First-principles data

rhombohedral GeBiSbS4 (R3m) / DFT (LDA) / theoretical E_g: 0.3 eV
vacancy-ordered double perovskite Cs2TiCl6, P = 1.5 GPa / DFT (PBEsol) / lowest q = 0 optical phonon frequency ν_opt (minus sign if imaginary): 59.55 cm^-1
tetragonal HoOs2Sn2 (I4/mmm) / MACE-MPA-0 (machine-learned potential) (remark: without LO-TO splitting) / highest phonon wavenumber at q = 0 (without LO–TO splitting): 227 cm^-1
L12 ScAl3, -1.5% (001) biaxial strain / DFT (PBE) / volume: 17 A^3/atom